| formula | space group | system | functional | result |
|---|---|---|---|---|
| LaTi2BiO6 | R32 | - | GGA-PBEsol | a-axis lattice constant 5.649 angstrom; unit-cell edge length c 13.02 angstrom; ρ_calc 7.472 g/cm^3; average nearest-neighbor distance 2.080 angstrom |
| AlInNSb | Cm, No. 8 | - | GGA-PBEsol | a-axis lattice constant 17.05 angstrom; b 3.222 angstrom; unit-cell edge length c 5.791 angstrom; ρ_calc 5.895 g/cm^3; average nearest-neighbor distance 2.174 angstrom; lattice angle β of the conventional cell 100.4 degrees |
| Cd3Pr | R-3m | +2% biaxial strain in the (0001) plane | GGA-PBE | a-axis lattice constant 5.313 angstrom; unit-cell edge length c 12.66 angstrom; ρ_calc 7.697 g/cm^3; average nearest-neighbor distance 3.145 angstrom; minimum distance from Cd to its nearest neighbors 3.126 angstrom; longest Cd–X distance (X = first-shell neighbor) 3.257 angstrom |
| ordered Sn0.5Si0.5O2 | Pmn2_1, No. 31 | (001)-plane biaxial strain: +1% | GGA-PBE | a-axis lattice constant 3.016 angstrom; b 9.277 angstrom; unit-cell edge length c 4.427 angstrom; ρ_calc 5.653 g/cm^3; average nearest-neighbor distance 1.876 angstrom; minimum distance from O to its nearest neighbors 1.778 angstrom |
| B4Co5Fe3 | Amm2, No. 38 | under uniaxial strain of +2% in the [010] direction | GGA-PBE | a-axis lattice constant 7.088 angstrom; b 4.297 angstrom; unit-cell edge length c 6.996 angstrom; ρ_calc 7.877 g/cm^3; average nearest-neighbor distance 2.101 angstrom; minimum distance from Fe to its nearest neighbors 2.137 angstrom |
| CoP2Zr | P4/nmm, No. 129 | under uniaxial strain of +3% in the [001] direction | GGA-PBE | a-axis lattice constant 3.569 angstrom; unit-cell edge length c 9.180 angstrom; ρ_calc 6.024 g/cm^3; average nearest-neighbor distance 2.442 angstrom; minimum distance from P to its nearest neighbors 2.245 angstrom; longest P–X distance (X = first-shell neighbor) 2.773 angstrom |
| HfMn2Ni20P6 | Fm-3m, No. 225 | - | GGA-PBE | a-axis lattice constant 11.08 angstrom |
| Se6SiW6Zn | P-6, No. 174 | under uniaxial strain of +2.25% in the [0001] direction | GGA-PBE | a-axis lattice constant 8.231 angstrom; unit-cell edge length c 4.699 angstrom; ρ_calc 10.06 g/cm^3; average nearest-neighbor distance 2.659 angstrom; minimum distance from W to its nearest neighbors 2.587 angstrom; longest W–X distance (X = first-shell neighbor) 2.827 angstrom |
| SnSi2O6 | C2 | +1.5% biaxial strain in the (001) plane | GGA-PBEsol | a-axis lattice constant 9.320 angstrom; b 4.938 angstrom; unit-cell edge length c 5.649 angstrom; ρ_calc 3.460 g/cm^3; average nearest-neighbor distance 1.670 angstrom; minimum distance from O to its nearest neighbors 1.632 angstrom |
| ordered Hf0.5Zr0.5 | P-6m2, No. 187 | - | GGA-PBEsol | a-axis lattice constant 3.169 angstrom; unit-cell edge length c 5.069 angstrom; ρ_calc 10.16 g/cm^3; average nearest-neighbor distance 3.126 angstrom; minimum distance from Zr to its nearest neighbors 3.126 angstrom; longest Zr–X distance (X = first-shell neighbor) 3.169 angstrom |
| GeSiZr | C2/c, No. 15 | under uniaxial strain of -3.6% in the [001] direction | GGA-PBEsol | a-axis lattice constant 5.124 angstrom; b 8.779 angstrom; unit-cell edge length c 5.008 angstrom; ρ_calc 6.412 g/cm^3; average nearest-neighbor distance 2.638 angstrom; minimum distance from Ge to its nearest neighbors 2.606 angstrom |
| Bi2Eu5P2 | Cmce, No. 64 | - | PBE+U | a-axis lattice constant 16.46 angstrom; b 8.341 angstrom; unit-cell edge length c 8.397 angstrom |